formula  space group  case  method  remark  result  experiment
NiBa₄O₅  P4/nmm, no. 129  -  r²SCAN, with HSE06's ε∞  -  highest vibration at Γ, with the longitudinal shift 512 cm⁻¹; width of negative permittivity between 30 and 330 cm⁻¹ 148 cm⁻¹  -
WV₂Ti  Fm3̄m, no. 225  -  r²SCAN  -  shear modulus 64 GPa; Young's modulus 170 GPa  -
Nb₂Si₃As  P4mm, no. 99  spin-orbit: if heavy  r²SCAN  -  phonon-limited resistivity at 300 K along the best direction 15.44 μΩ cm; ratio of the highest to the lowest resistivity by direction 5.59; phonon-limited resistivity at 77 K by Ziman's formula in r2SCAN, with any correction for spin-orbit coupling 1.80 μΩ cm; rise of the phonon-limited resistivity with temperature at 300 K in r2SCAN, with any correction for spin-orbit coupling 0.408 % per K; Drude lifetime of the electrons at 300 K in r2SCAN, with any correction for spin-orbit coupling 21.5 fs; plasma energy in r2SCAN, with any correction for spin-orbit coupling 3.27 eV  -
HoKS₂  R3̄m, no. 166  -  r²SCAN+rVV10  -  formation energy -2.2 eV per atom  -
Ni₃Ge  P6₃/mmc, no. 194  -  r²SCAN  -  volume 11 Å³ per atom  -
ZnSb₂  Pna2₁, no. 33  -  r²SCAN+rVV10  -  shear modulus 24 GPa; Young's modulus 63 GPa  -
ScTlSe₂  P6₃/mmc, no. 194  -  HSE  -  volume 26 Å³ per atom  -
Hf3ON3Cl  R-3m  -  HSE  -  calculated least direct gap 3.46 eV  -
CuO  P42/m  -  r²SCAN+U  -  largest atomic moment 0.66 μB; magnetisation 0.00 T; lead of parallel spins over the best other order -34 meV per magnetic atom  CuO (C2/c): ordered moment 0.6 μB (for Cu, approximate)
Al₄GeO₈  P2₁, no. 4  -  r²SCAN  -  formation energy -2.9 eV per atom  -
Ba3Rh2F12  Pn-3m  -  HSE  -  calculated band gap 4.6 eV  -
Bi₂Nd (010) surface  Cmcm, no. 63  -  r²SCAN+rVV10  -  surface energy 0.7 J/m²  -
PbS₂  C2/c, no. 15  -  HSE06, on the structure from r²SCAN+rVV10, of the electrons alone, at long wavelengths  -  birefringence in HSE06 0.328; refractive index in HSE06 2.956  -
Mo₆ZrS₈  P1̄, no. 2  -  r²SCAN  -  shear modulus 46 GPa; Young's modulus 118 GPa  -
Sn₃Ba₅  I4/mcm, no. 140  -  r²SCAN  -  bulk modulus 23 GPa  -
Be2PtS3  P-4m2  temperature: 300  Boltzmann equation in PET-MAD, on a structure that the potential relaxed and DFT didn't  -  mean lattice thermal conductivity at 300 K by the Boltzmann equation in a learned potential 42.36 W/(m K); lattice thermal conductivity in its best direction at 300 K by the Boltzmann equation in a learned potential 56.77 W/(m K); lattice thermal conductivity in its worst direction at 300 K by the Boltzmann equation in a learned potential 13.53 W/(m K); ratio of the best direction's lattice thermal conductivity to the worst's at 300 K by the Boltzmann equation in a learned potential 4.19; mean lattice thermal conductivity with one isotope of each element at 300 K by the Boltzmann equation in a learned potential 43.97 W/(m K); mean width of the phonons, as a share of their frequency, at 300 K by the Boltzmann equation in a learned potential 0.37 %  -
AlNb₂TiB₈  P6/mmm, no. 191  -  r²SCAN  -  phonon-limited resistivity at 300 K along the best direction in r2SCAN, with any correction for spin-orbit coupling 11.24 μΩ cm  -
ScFeBi₂O₆  P2₁, no. 4  -  r²SCAN  -  calculated least direct gap 2.08 eV; calculated band gap with spin-orbit coupling 1.95 eV  -
Sn₂Sr₆NF (221) surface  Fm3̄m, no. 225  -  r²SCAN  -  surface energy 0.8 J/m²  -
Li6Ca2SnS6  R-3  -  r²SCAN  -  density 2.54 g/cm³; energy above competing phases 32 meV/atom; cohesive energy 3.90 eV/atom  -
BaCaSi  F-43m  -  r²SCAN+rVV10  -  formation energy -0.4 eV per atom  -
FeNaS₂ (011) surface  Pna2₁, no. 33  -  r²SCAN  perhaps lowered by a distortion  surface energy 0.6 J/m²  -
Rb4Au7Sn2  R-3m  -  r²SCAN  -  resistivity at 300 K 88 μΩ cm  -
Be₂Si₉S₂₀ (210) surface  P4̄2m, no. 111  -  r²SCAN  -  surface energy 0.2 J/m²  -